First-principles data

At the LDA level, C substituting for As in Sr2CaNAs (space group Imma) (1 in 6) (remark: doubtful: it includes the strain energy of another functional's geometry) shows a substitution energy of 5.99 eV.

According to r2SCAN+D3(BJ)-ATM, Zr3N(11-20) (space group R-3c) (film thickness 14.0 Å) has a calculated band gap Eg of 0.00 eV.

At the r²SCAN level, Zr3IrN (space group Cmcm) shows a N(E) within ~0.4 eV of EF of 0.542 states/eV per atom.

At the GGA-PBEsol level, the (11-20) surface of ScZrSnC (space group P63mc) (8.3 Å film) shows a N(E) within ~0.2 eV of EF of 0.651 states/eV per atom.

At the r²SCAN level, a Ga substitutional on Ge in Zr3Nb2Ge3 (space group P63/mcm) (site fraction 1/12) shows a substitution energy of 0.36 eV.

According to HSE, In3GaAs4(11-20) (space group P3m1) (film thickness 10.5 Å) (remark: doubtful: the run may have ended in a false, metastable or unconverged electronic or spin state) has an EA of 3.85 eV.

According to PET-OMat-S (machine-learned potential), an Ag substitutional on Cd (site 2 of 2) in Cd2AlBiO6 (space group R3) (site fraction 1/8) has a substitution energy of 2.73 eV.

At the HSE level, Pb substituting for Co in Co3Si (space group P63/mmc) (1 in 18) (remark: doubtful: it includes the strain energy of another functional's geometry) shows a substitution energy of 2.86 eV.

According to r²SCAN, a neutral In vacancy (14-fold site) in Rh2In5 (space group C2/m) (28-atom cell) has a N(E) within ~0.4 eV of EF of 0.321 states/eV per atom.

At the HSE level, Sc4RhGa3(110) (space group P4/mmm) (film thickness 11.6 Å) shows a calculated band gap Eg of 0.00 eV.

According to GGA-PBEsol, Cu7Al6 (space group R-3m) has a min. optical phonon freq. at Γ (imag. as negative) of 54.49 1/cm.

According to r²SCAN, Hf substituting for Ti in TiCr2 (space group Fd-3m) (1 in 8) has a unit-cell edge length a of 6.854 angstrom, an average nearest-neighbor distance at the 16-coordinate dopant site of 2.893 angstrom and a volume change per atom of 1.351 %.

According to PET-MAD-S 1.6+D3(BJ) (machine-learned potential), boron monoselenide (space group Fmm2) has a formation energy of -0.21 eV atom⁻¹.

At the TM level, the neutral Hg vacancy (site 5 of 5) in Hg5ZnTe6 (space group P3m1) (48-atom simulation cell) (remark: doubtful: the moment doesn't fit the electron count, so bands are partly filled on this k-mesh) shows a total spin moment per cell of 1.121 μ_B and a largest local magnetic moment (spin contribution) of 0.067 μ_B.

At the r²SCAN level, the neutral Pt vacancy (11-fold site) in LaPt5Sb (space group P-1) (42-atom simulation cell) shows a N(E) within ~0.4 eV of EF of 0.500 states/eV per atom.

According to r²SCAN, neutral interstitial In in Y6PdIn2 (space group P-62m) (27-atom supercell, referenced to the pure elements) has an E_f of -0.05 eV.